DFT results

Ba₃S₂Se₄Sr₃ (C2) / DFT-PBEsol / static dielectric constant 13.1
In₂Na₂S₃Te (C2) / DFT-PBEsol / static dielectric constant 8.9
BiGaO₃ (Cm), 9 GPa / r2SCAN+D3(BJ)-ATM / static dielectric constant 115.8
AlIn₃P₄ (P-43m), uniaxial strain ∥ [111]: -3% / DFT-PBEsol (remark: doubtful) / static dielectric constant 12.9